First-principles data

Formula & Symmetry & System & Theory & Remark & Result \\
\hline
Ta2MoCN2 & Ama2 & - & SevenNet-l3i5 (machine-learned potential) & - & lowest optical phonon at the zone centre (negative if imaginary) 76.92 cm⁻¹ \\
ordered MgSe$_{0.4}$Te$_{0.6}$ & I$\bar{4}$m2 & under uniaxial strain of -0.8% in the [001] direction & r²SCAN & without LO-TO splitting & top optical phonon 302 cm-1 \\